Calculated properties

We ran r2SCAN on monoclinic Ti8Si2Sb (C2/m, #12) and found that its principal component of the electric field gradient at the silicon site is 1.50 ×10²¹ V/m², its silicon electric field gradient (EFG) asymmetry parameter is 0.76, its principal component of the electric field gradient at the antimony site is 8.30 ×10²¹ V/m², its antimony electric field gradient (EFG) asymmetry parameter is 0.80, its abs(CQ) for Sb is 109 MHz and its highest nuclear quadrupole resonance frequency of antimony is 29.8 MHz. We ran r2SCAN on tetragonal BaGa3Sn (I4mm, #107) and found that its principal component of the electric field gradient at the barium site is 2.02 ×10²¹ V/m², its barium electric field gradient (EFG) asymmetry parameter is 0.00, its abs(CQ) for Ba is 11.5 MHz, its highest nuclear quadrupole resonance frequency of barium is 5.76 MHz, its principal component of the electric field gradient at the tin site is -0.47 ×10²¹ V/m² and its tin electric field gradient (EFG) asymmetry parameter is 0.00. We ran r2SCAN on Cu3Rh3Se8 (R-3m) and found that its principal component of the electric field gradient at the rhodium site is -3.25 ×10²¹ V/m² and its rhodium electric field gradient (EFG) asymmetry parameter is 0.06. When rhombohedral Ba2NiAu6Ge (R-3m, #166) is calculated with r2SCAN, the principal component of the electric field gradient at the barium site is -0.49 ×10²¹ V/m², the barium electric field gradient (EFG) asymmetry parameter is 0.00, the abs(CQ) for Ba is 2.80 MHz, the highest nuclear quadrupole resonance frequency of barium is 1.40 MHz, the principal component of the electric field gradient at the nickel site is 0.91 ×10²¹ V/m² and the nickel electric field gradient (EFG) asymmetry parameter is 0.00. We ran r2SCAN on monoclinic NbPd4Au (C2/m, #12) and found that its principal component of the electric field gradient at the niobium site is 2.67 ×10²¹ V/m², its niobium electric field gradient (EFG) asymmetry parameter is 0.30, its abs(CQ) for Nb is 20.7 MHz and its highest nuclear quadrupole resonance frequency of niobium is 3.42 MHz. When Pt2PoSe3 (C2/m) is calculated with r²SCAN+rVV10, the principal component of the electric field gradient at the polonium site is -11.1 ×10²¹ V/m² and the polonium electric field gradient (EFG) asymmetry parameter is 0.67. When Pb2Mn3O8 (C2/m) is calculated with r²SCAN+U+rVV10, the principal component of the electric field gradient at the lead site is -26.0 ×10²¹ V/m² and the lead electric field gradient (EFG) asymmetry parameter is 0.19. When Hf2Te3 (R-3) is calculated with r²SCAN+rVV10, the principal component of the electric field gradient at the tellurium site is -3.46 ×10²¹ V/m² and the tellurium electric field gradient (EFG) asymmetry parameter is 0.98. We ran r2SCAN on rhombohedral Ti2AsN (R3m, #160) and found that its principal component of the electric field gradient at the arsenic site is -7.35 ×10²¹ V/m², its arsenic electric field gradient (EFG) asymmetry parameter is 0.00, its abs(CQ) for As is 55.2 MHz, its highest nuclear quadrupole resonance frequency of arsenic is 27.6 MHz, its principal component of the electric field gradient at the nitrogen site is -0.52 ×10²¹ V/m² and its nitrogen electric field gradient (EFG) asymmetry parameter is 0.00. When CaMnO3 (I4/mcm) is calculated with r²SCAN+U, the principal component of the electric field gradient at the calcium site is -3.18 ×10²¹ V/m², the calcium electric field gradient (EFG) asymmetry parameter is 0.01, the abs(CQ) for Ca is 3.14 MHz, the highest nuclear quadrupole resonance frequency of calcium is 0.672 MHz, the principal component of the electric field gradient at the manganese site is 1.38 ×10²¹ V/m² and the manganese electric field gradient (EFG) asymmetry parameter is 0.47. We ran r2SCAN on cubic CaLaIn4 (F-43m, #216) and found that its principal component of the electric field gradient at the calcium site is 0.00 ×10²¹ V/m², its principal component of the electric field gradient at the lanthanum site is 0.00 ×10²¹ V/m², its principal component of the electric field gradient at the indium site is 7.46 ×10²¹ V/m², its indium electric field gradient (EFG) asymmetry parameter is 0.00, its abs(CQ) for In is 139 MHz and its highest nuclear quadrupole resonance frequency of indium is 23.2 MHz. We ran r2SCAN on orthorhombic Nb6VMo5 (Immm, #71) and found that its principal component of the electric field gradient at the vanadium site is 0.49 ×10²¹ V/m², its vanadium electric field gradient (EFG) asymmetry parameter is 0.37, its abs(CQ) for V is 0.615 MHz and its highest nuclear quadrupole resonance frequency of vanadium is 0.130 MHz.